LDA predicts that HfSSe<sub>3</sub>Sn (space group P1) (remark: doubtful: it includes the strain energy of another functional's geometry) has a HfSnS<sub>4</sub>–HfSnSe<sub>4</sub> mixing energy (Pc endmembers as reference) of 7.701 meV atom⁻¹.